Simulation summary

Formula, Symmetry, Case, Functional, Result
ZrNiCuZn, F-43m, -, PBEsol, density of electronic states g(E) within roughly 0.2 eV on either side of the Fermi level 0.787 states/eV per atom; mean Fermi velocity ⟨vF⟩ 3.447 10⁵ m/s; shear modulus (VRH average) 33.68 GPa; VRH Young's modulus 94.02 GPa; C11 186.4 GPa; C12 132.6 GPa
AuSn2, R-3m, -, HSE06, density of electronic states g(E) within roughly 0.2 eV on either side of the Fermi level 0.381 states/eV per atom; mean Fermi velocity ⟨vF⟩ 10.33 10⁵ m/s
TaVW2, Imm2, in the unit cell of TaNbW2, MS2, density of electronic states g(E) within roughly 0.2 eV on either side of the Fermi level 0.861 states/eV per atom; mean Fermi velocity ⟨vF⟩ 4.502 10⁵ m/s
Zr3TiO, Pm-3m, -, r²SCAN, density of electronic states g(E) within roughly 0.2 eV on either side of the Fermi level 0.787 states/eV per atom